{"compound": "LuThAl6", "space_group": "P-6m2", "method": "LDA", "DOS near EF (about ±0.4 eV) [states/eV per atom]": 0.342}
{"compound": "HfO2", "space_group": "Pca21", "system": "(100) surface, 7.8 Å film", "method": "MACE-MPA-0+D3(BJ) (machine-learned potential)", "surface energy per unit area [J/m^2]": 1.46}
{"compound": "CoAl₆", "space_group": "Immm", "system": "(001) face, film 9.8 angstroms in thickness", "method": "LDA", "remark": "doubtful: it includes the strain energy of another functional's geometry", "surface energy per unit area [J/m^2]": 1.08}
{"compound": "LiAgAu₂I₈", "space_group": "P1̄", "system": "neutral silver on the gold site (site 1 of 2), 24-atom cell, μi = μi(pure element)", "method": "PBE+D3(BJ)", "formation energy E_f [eV]": 0.11}
{"compound": "TaMoTe₂Se₂", "system": "2D form", "method": "WC", "remark": "doubtful: it includes the strain energy of another functional's geometry", "alloy formation energy referenced to the corresponding TaMoTe₄ and TaMoSe₄ sheets [meV per atom]": 1.871}
{"compound": "RuRh", "space_group": "R3̄m", "system": "(112̄0) face, film 6.7 angstroms in thickness", "method": "PBE", "E_vac − EF [eV]": 4.28}
{"compound": "Ba₂ZrTiO₆", "space_group": "Pmm2", "system": "vanadium-on-titanium substitution, sublattice concentration 1/4", "method": "r2SCAN", "substitution energy E_sub [eV]": 2.31}
{"compound": "CrZrO₃", "space_group": "Pnma", "method": "BLYP", "remark": "not the ground state", "maximum site-projected spin moment [μ_B]": 3.542}
{"compound": "In2NP", "space_group": "P3m1", "system": "(11-20) surface, 3.9 Å film", "method": "HSE06", "E_vac − E_CBM [eV]": 3.50}
{"compound": "SnHf₂O₆", "space_group": "C222", "method": "MACE-MPA-0+D3(BJ) (machine-learned potential)", "volume [Å^3/atom]": 24.4}
{"compound": "Bi2Br5Cl", "system": "sheet", "method": "optB88-vdW", "remark": "doubtful: it includes the strain energy of another functional's geometry", "alloy formation energy referenced to the corresponding BiBr₃ and BiCl₃ sheets [meV per atom]": 1.473}
{"compound": "Ge₃Si₇", "space_group": "Imm2", "method": "PET-OMat-S (machine-learned potential)", "modulus of rigidity (Hill average) [GPa]": 56.58, "modulus of elasticity (Hill average) [GPa]": 136.4}